Simulation summary

* Tm3Nd9Fe2Bi4 (Pm): DFT (PBE) formation enthalpy -0.36 eV per atom
* Co2SeS (P-6m2): DFT (PBEsol) formation enthalpy -0.30 eV per atom
* LiBiZr2Se6 (Pmm2): DFT (PBEsol) formation enthalpy -0.83 eV per atom
* LaYSc2O6 (P3m1): MACE-MPA-0 (machine-learned potential) formation enthalpy -3.51 eV per atom
* Ga2NAs (R3m): r2SCAN meta-GGA (remark: doubtful: it includes the strain energy of another functional's geometry) formation enthalpy -0.18 eV per atom
* Ti4Pt3NiGe4 (R3m): PET-OMat-S (machine-learned potential) formation enthalpy -0.81 eV per atom
* Na2WSe4 (P-62m): AM05 (remark: doubtful: it includes the strain energy of another functional's geometry) formation enthalpy -0.49 eV per atom
* Co2Hf3Sn4 (Cm): DFT (PBE) formation enthalpy -0.20 eV per atom
* SiS2 (P63/mmc): PET-MAD-S 1.6 (machine-learned potential) (remark: doubtful: it includes the strain energy of another functional's geometry) formation enthalpy -0.15 eV per atom; vs lab value: SiS2 (Ibam): formation enthalpy = -250.6 kJ/mol (298 K)
* NbWTe4, two-dimensional (2D) nanosheet: DFT (PBEsol) formation enthalpy -0.24 eV per atom
* NaCl-type AgI: PET-MAD-S 1.6 (machine-learned potential) formation enthalpy -0.37 eV per atom; vs lab value: AgI (phase not stated): formation enthalpy = -61.84 kJ/mol (298 K)
* Pb3HfTi2O9 (P4/mmm): MACE-MPA-0 (machine-learned potential) formation enthalpy -2.52 eV per atom
* Zn2AsBr (P3m1): optB88-vdW formation enthalpy -0.48 eV per atom
* LiLaSnP2 (Pmmm): DFT (PBEsol) (remark: doubtful: it includes the strain energy of another functional's geometry) formation enthalpy -0.79 eV per atom
* TiYSc2O6 (R32): BLYP (remark: doubtful: it includes the strain energy of another functional's geometry) formation enthalpy -3.40 eV per atom
* NaNiTi2O6 (C222): PBE+U formation enthalpy -2.58 eV per atom